Calculated properties

With r²SCAN+DMFT at 600 K with a fixed double counting, we obtain for Ge₂Mn₆SmSn₄ (No. 191) a resistivity's change with a tenth of the assumed scattering rate of 1 %, a paramagnet's power factor at 600 K by DMFT of 0.1 μW/(cm K²) and a paramagnet's electronic thermal conductivity at 600 K by DMFT of 6.4 W/(m K).
Calculations on Nd2Co3Al9 (Cmcm) with DFT (r2SCAN) yield a shear modulus of 78 GPa and a Young's modulus of 191 GPa.